Calculated properties

A surface Mg atom (bonded to 5 O, and to F of the adsorbate; level with the adsorbate-free surface's top heavy atom; one of 2 alike) beside intact adsorbed CF2 on clean MgO(100) slab (adsorption density 0.71 nm⁻²) was studied in HSE06 ΔSCF on r²SCAN+rVV10 geometries (remark: its lab check passed, but had no case like this; at best metastable, as a reacted form is lower), where its Mg 2p3/2 CLS relative to the substrate component equals 1.11 eV.